{"compound": "ytterbium oxide chloride", "space_group": "R-3m, rhombohedral", "system": "at 6 GPa", "method": "rVV10", "remark": "4f levels left out", "density of states within about 0.2 eV of the Fermi level [states/eV per atom]": 3.797}
{"compound": "PbB2SeS3", "space_group": "C2, monoclinic", "method": "GGA-PBEsol", "hole mass (harmonic mean over directions) [m_e]": 0.509, "shear modulus (Hill average) [GPa]": 26.52, "Young's modulus (Hill average) [GPa]": 67.67, "highest zone-centre vibration of the computed cell [cm⁻¹]": 764.3, "energy of mixing from PbB2Se4 and PbB2S4 in the I422 structure [meV/atom]": 3.342, "Poisson's ratio (Hill average)": 0.276}
{"compound": "PtSSe", "space_group": "R-3m", "system": "+1.8% shear strain between [1-100] and [0001]", "method": "HSE06+D3(BJ)", "computed band gap [eV]": 0.19}
{"compound": "rhombohedral graphite (carbon)", "space_group": "R-3m, rhombohedral", "system": "at 1 GPa", "method": "rev-vdW-DF2", "remark": "without LO-TO splitting", "highest zone-center phonon frequency [cm-1]": 1561, "expt.": "C (diamond, Fd-3m) at ambient pressure: highest zone-centre phonon 1332 cm⁻¹ (single crystal, Raman)"}
{"compound": "magnesium copper antimonide Mg2Cu3Sb", "space_group": "P-3m1, trigonal", "method": "PET-MAD-S 1.6 (machine-learned potential)", "remark": "without LO-TO splitting", "highest zone-center phonon frequency [cm-1]": 272}
{"compound": "V3Ir5 intermetallic", "space_group": "Amm2, orthorhombic", "method": "r2SCAN-L", "density of states within about 0.2 eV of the Fermi level [states/eV per atom]": 0.799}
{"compound": "Tl3In2Cl2Br3", "space_group": "Cm, monoclinic", "system": "(001) plane strained biaxially by -2.4%", "method": "HSE", "volume [Å³/atom]": 35.7}
{"compound": "LaGa4 intermetallic", "space_group": "I4/mmm, tetragonal", "method": "HSE", "volume [Å³/atom]": 20.6}
{"compound": "TlHCl2", "space_group": "R-3m, rhombohedral", "method": "BEEF-vdW", "remark": "without LO-TO splitting", "highest zone-center phonon frequency [cm-1]": 753}
{"compound": "yttrium zirconium oxide Y3ZrO", "space_group": "Pm-3m, cubic", "method": "GGA-PBEsol", "phonon-limited resistivity at 300 K [μΩ cm]": 49.7}
{"compound": "Mg2Sc2Ni", "space_group": "I4/mmm", "system": "+2% biaxial strain in the (001) plane", "method": "GGA-PBEsol", "volume [Å³/atom]": 20.1}
{"compound": "rubidium silver thallium iodide Rb2AgTlI4", "space_group": "P2/m, monoclinic", "system": "at the lattice parameters of Rb2KTlI4", "method": "r2SCAN+rVV10+SOC", "computed smallest direct gap [eV]": 3.034}